Simulation summary

CuIn (space group #194), Cd dopant on an In site, 1 in 12
functional: DFT (PBEsol)
remark: doubtful
substitutional energy: -0.04 eV